Calculated properties

Q: What does RPBE-D3//r²SCAN+rVV10 give for Si2Cl6 adsorbed on bare bixbyite-structured In2O3(111) (coverage 0.56 per nm², reacted: split into SiOCl3 (with O from the surface, unbound), Cl (on In) and SiCl2 (on O), 1 Si-Si and 1 Si-Cl bonds opened) (remark: not checked against measurements; electrons probably enter the slab's conduction band, so it's sensitive to the cell and method; other products may be lower)?
A: The reactive adsorption energy from the gas (negative if exothermic) is -4.40 eV.

Q: What does DFT-r2SCAN give for boron diffusing interstitially in hafnium dioxide [Pca21] (path: the lowest for long-range travel along one line, charge +3) (remark: a rival form or path lies close; not checked against measurements)?
A: The migration barrier at a hydrostatic volume change of -1.5% is 0.725 eV, the migration barrier at a hydrostatic volume change of +1.5% is 0.767 eV, the migration barrier at -2% biaxial strain in the (001) plane is 0.745 eV, the migration barrier at +2% biaxial strain in the (001) plane is 0.737 eV, the migration barrier at -1% strain under uniaxial stress along [100] is 0.745 eV and the migration barrier at +1% strain under uniaxial stress along [100] is 0.744 eV.

Task: estimate the DD-RSH-CAM result for a lithium substitutional on beryllium (LiBe) in bromellite (beryllia) (remark: a lower state may be missing; a further charge may be stable; this method missed its lab check).
Answer: highest stable charge 1 e and lowest stable charge -1 e

Task: estimate the RPBE//r²SCAN+rVV10 result for the reaction O-H* + Ru(EtCp)(dmpd) → O-Ru(EtCp)* + Hdmpd (first ligand exchange; dmpd = 2,4-dimethylpentadienyl) on hydroxylated α-cristobalite SiO2(101) with 4.9 single silanols per nm² (slab model with a 1.63 nm² lateral cell) (remark: r2SCAN+rVV10 missed its lab check on barriers).
Answer: activation barrier (from the adsorbed state) 1.36 eV, transition-state energy (relative to the separated reactants) 1.45 eV, reverse barrier (from the adsorbed products) 0.34 eV and overall barrier (largest rise from any state to a later one, desorption included) 1.45 eV

Q: What does r²SCAN+rVV10 give for EtOH adsorbed on Si(100)-(2×1), with one F on each dimer atom (molecular adsorption, coverage 0.85 nm⁻²)?
A: The deformation energy of the surface is 0.07 eV, the deformation energy of the adsorbate is 0.02 eV, the interaction energy of the deformed adsorbate and surface is -0.73 eV and the nonlocal dispersion term of the adsorption energy is -0.20 eV.

Task: estimate the ωB97M-V//ωB97X-D3(BJ) result for the gas-phase dissociation Ga(C5Me5)⁺ → Ga⁺ + C5Me5 (remark: not checked against measurements; a structure keeps a stray imaginary mode).
Answer: dissociation energy at 0 K 2.10 eV

Q: What does r²SCAN+rVV10 give for the reaction F* + BF2* → BF3 (ligand's removal by a reducing agent's fragment; following BF3 → BF2* + F*; the grafted B is bonded to one Ir of the surface) on clean (111) surface of Ir (slab model with a 1.02 nm² lateral cell) (remark: not checked against measurements; no saddle was found)?
A: The activation barrier (from the start of the path) is 0.00 eV and the overall barrier (largest rise from any state to a later one, desorption included) is 0.33 eV.

Task: estimate the r²SCAN+rVV10 result for wurtzite-type AlN with magnesium substituted on 33.3% and tantalum on 16.7% of the cation sites (0 GPa, Al24Mg16Ta8N48 quasirandom supercell, single configuration, one polar domain) (remark: not checked against measurements).
Answer: piezoelectric constant e31 -0.59 C/m², piezoelectric constant e15 -0.19 C/m² and piezoelectric constant e31,f of a clamped film -3.04 C/m²

Task: estimate the DFT-r2SCAN result for wurtzite Al0.75Sc0.25N containing 8.33 at.% yttrium relative to total cations ((0001) monodomain film, in-plane biaxial strain +2%, a single quasi-random Al32Sc12Y4N48 configuration) (remark: the same calculation in r2SCAN+rVV10 missed its lab check).
Answer: piezoelectric constant d33,f of a clamped film (along its normal) 14.97 pm/V

Task: estimate the HISS result for self-trapped holes (a peroxide at charge +2) in amorphous In-Ga oxide (In:Ga = 1:5) (on atoms within a few Å of an O site at the top of the valence band, originally bonded to Ga at 1.84 Å, Ga at 1.89 Å, Ga at 1.95 Å, Fermi level at the conduction band minimum, against the perfect film) (remark: a learned potential made the glass; not checked against measurements, and a related check on crystals missed; a single hole may be bound too weakly; one site in one model).
Answer: formation energy (charge +1) 2.98 eV

Task: estimate the r²SCAN-D4//rev-vdW-DF2 result for solid Ru(C6H4N)(C5H5) (C6H4N has SMILES [N-]=C=C1C=CC=C1) (molecular crystal, space group P212121, 4 formula units per primitive cell, hypothetical packing copied from the Fe analogue) (remark: the same calculation in rev-vdW-DF2 missed its lab check on differences between like compounds).
Answer: static sublimation energy (no vibrations) 98.0 kJ/mol, sublimation enthalpy at 298 K 92.1 kJ/mol and D4 dispersion part of the static sublimation energy 52.1 kJ/mol

Q: What does r²SCAN+rVV10 on rescaled rev-vdW-DF2 geometries give for the Si-terminated C54-TiSi2(111) slab with one P-for-Si substitution in its top atomic layer (cell edges a₀ < b₀ < c₀) (remark: the same calculation in rev-vdW-DF2 missed its lab check on pure metals; the clean surface is partly reconstructed)?
A: The substitution energy (P taken from gaseous PH3 minus 3/2 H2, Si returned to solid Si) is -0.82 eV and the segregation energy (from the like site 4.4 Å deep, negative if this site is favored) is -0.32 eV.